Calculated properties

According to DD-PBE0 on HSE06 geometries, Nb on Hf's site next to interstitial F in monoclinic HfO2 (P21/c) (charge -2, spin 1, about C1 symmetry, nucleus: Hf with 7 O at 2.03 to 2.35 Å and 1 F at 2.27 Å, 3.38 Å from the atom with the most spin) (remark: hardly checked against measurements for such a metal; the isotropic part lacks core polarization) has an A_iso(¹⁷⁷Hf) of 5.27 MHz and an axial part (A∥ − A_iso)/2 of the ¹⁷⁷Hf hyperfine tensor of -0.14 MHz.